Calculated properties

Task: estimate the DFT (r2SCAN) result for the sodium lithium tungsten oxide Na₃LiWO₅ (No. 2).
Answer: B_0 68 GPa

Q: What does r2SCAN+rVV10 give for CsCuPaSe3 (Cmcm)?
A: The hole effective mass along the a axis is 26 m_0.